First-principles data

| Formula | Space group | Theory | Remark | net spin moment [μB per atom] |
|---|---|---|---|---|
| F$_6$GaKLiTl | F$\bar{4}$3m | r2SCAN meta-GGA | - | 0.0 |
| AlCu$_8$GdMg$_3$Se$_{12}$Si$_3$Te$_4$ | Pm | r2SCAN meta-GGA | the magnetic order is undecided | 0.2 |
| Ni$_2$P$_5$Si | C2/m | r2SCAN meta-GGA | - | 0.0 |
| AgSnYb | P$\bar{6}$m2 | r2SCAN meta-GGA | - | 0.0 |
| Cs$_2$Ge$_{16}$Li$_4$P$_{24}$Si$_8$Sr | P4/m | r2SCAN+rVV10 | - | 0.0 |
| CaIrZn | Cmcm | r2SCAN meta-GGA | - | 0.0 |
| HfIrRuTi | Cmcm | OFR2 | - | 0.0 |
| Bi$_2$Cs$_3$O$_{12}$Ta$_3$ | C2/m | r2SCAN+rVV10 | - | 0.0 |
| Ge4Te3Se4 | P-1 | r2SCAN+rVV10 | - | 0.0 |
| C$_5$Cr$_7$ | Cmcm | r2SCAN meta-GGA | - | 0.0 |
| PaIrSi | F-43m | r2SCAN meta-GGA | - | 0.0 |
| Cs4Fe5Ge4Si3O24 | P-1 | r2SCAN+U | the magnetic order is undecided | 0.1 |